[r²SCAN+U] tetragonal Sr2CuF6 (#139): avg. Bader charge (Sr) = 1.74 e, avg. Bader charge (Cu) = 1.42 e, avg. Bader charge (F) = -0.82 e
[r²SCAN+U] rhombohedral BaCo2(AsO4)2 (barium cobalt arsenate) (#148): avg. Bader charge (Ba) = 1.70 e, avg. Bader charge (Co) = 1.45 e, avg. Bader charge (As) = 2.77 e, avg. Bader charge (O) = -1.27 e
[r²SCAN+rVV10] CdAl4Sb4S (R3m): avg. Bader charge (Cd) = 0.75 e, avg. Bader charge (Al) = 1.86 e, avg. Bader charge (Sb) = -1.75 e, avg. Bader charge (S) = -1.21 e
[r²SCAN+rVV10] Si2Te3S (Cm): avg. Bader charge (Si) = 1.36 e, avg. Bader charge (Te) = -0.46 e, avg. Bader charge (S) = -1.34 e
[DFT-r2SCAN] orthorhombic LaIrB (#64): avg. Bader charge (La) = 1.53 e, avg. Bader charge (Ir) = -1.36 e, avg. Bader charge (B) = -0.17 e
[DFT-r2SCAN] tetragonal Ca2Pd3CuAs4 (#115): avg. Bader charge (Ca) = 1.46 e, avg. Bader charge (Pd) = -0.48 e, avg. Bader charge (Cu) = 0.14 e, avg. Bader charge (As) = -0.41 e
[r²SCAN+U] trigonal Ba3ZnFe2O9 (#164): avg. Bader charge (Ba) = 1.59 e, avg. Bader charge (Zn) = 1.43 e, avg. Bader charge (Fe) = 1.93 e, avg. Bader charge (O) = -1.12 e
[DFT-r2SCAN] K2CdHfS4 (P2/m): avg. Bader charge (K) = 0.81 e, avg. Bader charge (Cd) = 1.02 e, avg. Bader charge (Hf) = 2.30 e, avg. Bader charge (S) = -1.23 e
[DFT-r2SCAN] monoclinic Cs3Ba2CeO6 (#12): avg. Bader charge (Cs) = 0.80 e, avg. Bader charge (Ba) = 1.53 e, avg. Bader charge (Ce) = 2.27 e, avg. Bader charge (O) = -1.29 e
[r²SCAN+U+rVV10] monoclinic Ca2MnSnCl8 (#10): avg. Bader charge (Ca) = 1.60 e, avg. Bader charge (Mn) = 1.48 e, avg. Bader charge (Sn) = 1.38 e, avg. Bader charge (Cl) = -0.76 e
[r²SCAN+U] trigonal Sr3Mn2RuO9 (#164): avg. Bader charge (Sr) = 1.63 e, avg. Bader charge (Mn) = 1.94 e, avg. Bader charge (Ru) = 2.09 e, avg. Bader charge (O) = -1.21 e
[DFT-r2SCAN] monoclinic Cs3Rb3Zn2O5 (#8): avg. Bader charge (Cs) = 0.78 e, avg. Bader charge (Rb) = 0.80 e, avg. Bader charge (Zn) = 1.06 e, avg. Bader charge (O) = -1.37 e
[DFT-r2SCAN] CrRhPt4 (Fddd): avg. Bader charge (Cr) = 1.17 e, avg. Bader charge (Rh) = 0.11 e, avg. Bader charge (Pt) = -0.32 e
[DFT-r2SCAN] trigonal La3PdGa5O14 (#150): avg. Bader charge (La) = 2.24 e, avg. Bader charge (Pd) = 1.52 e, avg. Bader charge (Ga) = 1.92 e, avg. Bader charge (O) = -1.27 e
[DFT-r2SCAN] trigonal KLiPbF6 (#163): avg. Bader charge (K) = 0.92 e, avg. Bader charge (Li) = 0.92 e, avg. Bader charge (Pb) = 2.49 e, avg. Bader charge (F) = -0.72 e
[r²SCAN+U+rVV10] monoclinic KCdMnCl6 (#15): avg. Bader charge (K) = 0.88 e, avg. Bader charge (Cd) = 1.23 e, avg. Bader charge (Mn) = 1.62 e, avg. Bader charge (Cl) = -0.62 e
[r²SCAN+rVV10] orthorhombic ordered NaMg0.5Zn0.5Bi (#72): avg. Bader charge (Na) = 0.82 e, avg. Bader charge (Mg) = 1.52 e, avg. Bader charge (Zn) = 0.16 e, avg. Bader charge (Bi) = -1.66 e
[DFT-r2SCAN] CaMg4Zn2 (R-3m): avg. Bader charge (Ca) = 1.35 e, avg. Bader charge (Mg) = 1.20 e, avg. Bader charge (Zn) = -3.07 e
[r²SCAN+rVV10] trigonal RbScGeBr6 (#149): avg. Bader charge (Rb) = 0.86 e, avg. Bader charge (Sc) = 1.92 e, avg. Bader charge (Ge) = 1.04 e, avg. Bader charge (Br) = -0.64 e
[DFT-r2SCAN] monoclinic Mg3Ti3In2 (#6): avg. Bader charge (Mg) = 1.44 e, avg. Bader charge (Ti) = 0.07 e, avg. Bader charge (In) = -2.26 e
[DFT-r2SCAN] AuTaS3 (Pnma): avg. Bader charge (Au) = 0.14 e, avg. Bader charge (Ta) = 2.11 e, avg. Bader charge (S) = -0.75 e
[DFT-r2SCAN] Ba3PdZn (P21/m): avg. Bader charge (Ba) = 0.91 e, avg. Bader charge (Pd) = -1.83 e, avg. Bader charge (Zn) = -0.91 e
[DFT-r2SCAN] monoclinic Ba2Pd6ZnAs (#12): avg. Bader charge (Ba) = 1.33 e, avg. Bader charge (Pd) = -0.45 e, avg. Bader charge (Zn) = 0.22 e, avg. Bader charge (As) = -0.18 e
[DFT-r2SCAN] TiRuP (P-62m): avg. Bader charge (Ti) = 1.49 e, avg. Bader charge (Ru) = -0.45 e, avg. Bader charge (P) = -1.04 e